DFT results

D022 VPt3 in I4/mmm (-3% uniaxial strain parallel to [001]) was studied in MS2, where its density of states within about 0.2 eV of the Fermi level equals 0.863 states/eV per atom, its mean Fermi velocity equals 3.390 10⁵ m/s, its spin polarisation near the Fermi level equals 40.31 % and its largest spin moment on one atom equals 1.202 μB. In the lab, unstrained VPt3 (phase not stated) shows an ordered moment of 1 μB (for V, 1.7 K, atomically ordered).

molybdenum in Im-3m (uniaxially strained by +2.4% along [001], zero transverse strain) was studied in r²SCAN+rVV10 (remark: doubtful), where its energy relative to the unstrained cell equals 13.69 meV/atom.

Sc4GeSe3 in P2/c was studied in r²SCAN, where its lattice constant a equals 6.739 Å, its lattice constant b equals 7.773 Å, its lattice constant c equals 6.711 Å, its density equals 4.904 g/cm³, its mean distance to the nearest neighbour equals 2.685 Å and its β of the conventional cell equals 109.5 °.

Within PET-OMAD-S+D3(BJ) (machine-learned potential), NaInGeS4 in I-4 is found to have a volume of 24.6 Å³/atom.

B6PAs3Sb2 in P3m1 was studied in GGA-PBEsol, where its elastic Debye temperature equals 607.6 K.

thortveitite-type Sc2Ge2O7 in C2/m (at 3 GPa) was studied in GGA-PBEsol, where its median energy of the optical transitions equals 8.635 eV.

Within HSE, Au3Ni5 in I-4m2 (ferromagnetically ordered) is found to have a density of states within about 0.4 eV of the Fermi level of 0.288 states/eV per atom, a spin polarisation near the Fermi level of -20.16 % and a largest spin moment on one atom of 0.962 μB.

Within GGA-PBEsol, Au3GaTe4 in I-42m is found to have a volume of 29.3 Å³/atom.

Within SOGGA11-X, ordered GeHf0.5Zr0.5O3 in Pm is found to have a calculated smallest direct gap of 6.623 eV.

Within GGA-PBEsol, SrMgNiPdSi2 in P2/m is found to have a formation energy of -0.61 eV/atom.

Within WC, Y3ScO6 in R-3 is found to have an electron effective mass of 0.54 m_e.

PuPt2Si2 in P4/nmm (under biaxial strain of +1.5% in the (001) plane) was studied in HSE (remark: not the ground state), where its density of states within about 0.2 eV of the Fermi level equals 0.369 states/eV per atom, its spin polarisation near the Fermi level equals 10.59 % and its largest spin moment on one atom equals 4.939 μB.